Compound, Case, Method, Remark, Isotropic part of the ¹⁷O hyperfine tensor [MHz], ¹⁷O dipolar hyperfine coupling T (A∥ = a_iso + 2T) [MHz], e²qQ/h for ¹⁷O [MHz], N↑ − N↓ in the atom's Voronoi cell [electrons]
monoclinic hafnium(IV) oxide, "defect pair of oxygen-site sulfur and hafnium-site silicon, charge +1, spin 1/2, on the O site with 4 Hf at a mean 2.20 Å, about C1 symmetry, nucleus: O with 3 Hf at 2.12 to 2.19 Å and 1 S at 2.35 Å, 2.35 Å from the atom with the most spin", DD-PBE0 on HSE06 geometries, this charge is never the stable one, -79.9, -58.6, -5.19, 0.355
baddeleyite (zirconium(IV) oxide), "defect pair of zirconium-site niobium and zirconium-site scandium, charge +1, spin 1/2, about C1 symmetry, nucleus: O with 3 Zr at 2.04 to 2.18 Å, 2.87 Å from the atom with the most spin", PBEsol on HSE06 geometries, "a lower, rearranged state exists", -3.06, -8.55, -1.03, 0.054